Calculated properties

Q: What does r²SCAN give for Sc4Zr2Nb4GeC8 [P2/m]?
A: The calculated density is 5.70 g/cm³, the E_hull (compound itself excluded from the hull) is 61 meV/atom, the cohesive energy of the solid is 6.98 eV atom⁻¹ and the total density of states (TDOS) at EF is 0.46 per eV per atom.

Task: estimate the r²SCAN result for the manganese gallium silicide Mn5GaSi [No. 129].
Answer: maximum on-site magnetic moment 3.71 Bohr magnetons, Js 0.00 T, magnitude of the spin polarisation of the Fermi-level density of states 0.00 % and magnetic energy difference ΔE = E_other − EFM (lowest-energy other order) -102 meV per magnetic atom

Task: estimate the r²SCAN+rVV10 result for the niobium tungsten selenide Nb3WSe8 [No. 8] (remark: the magnetic order is undecided).
Answer: maximum on-site magnetic moment 0.47 Bohr magnetons, Js 0.04 T, magnitude of the spin polarisation of the Fermi-level density of states 90 % and magnetic energy difference ΔE = E_other − EFM (lowest-energy other order) 0.0 meV per magnetic atom

Q: What does r²SCAN+rVV10 give for FLi3O8Tc2 [No. 62]?
A: The formation energy from the elements is -1.99 eV atom⁻¹.

Task: estimate the the study of a defect in DD-RSH-CAM (with r²SCAN+rVV10's lattice and size correction) result for a H interstitial in hafnium tin oxide HfSnO4 [No. 13].
Answer: DD-RSH-CAM donor level of Hi below the conduction band minimum 0.58 eV, EA − E_VBM of the defect (DD-RSH-CAM) 6.06 eV, DD-RSH-CAM energy separation between the deepest defect level and the nearer of the VBM and CBM 0.58 eV and formation energy of interstitial H⁺ with the Fermi level at the valence band maximum (DD-RSH-CAM, H2 gas reference) -3.51 eV

Task: estimate the r²SCAN result for a neutral Mg vacancy in MgVO2 [R-3m].
Answer: change in total supercell magnetisation on introducing a vacancy 0.61 Bohr magnetons

Q: What does r²SCAN give for the Lu-Cu-Ga compound Lu2CuGa3 [No. 156]?
A: The magnetic moment is 0.00 μB per atom.

Task: estimate the r²SCAN result for the Ir-Cu compound Ir4Cu [No. 164].
Answer: elastic shear modulus 150 GPa and Young's modulus 389 GPa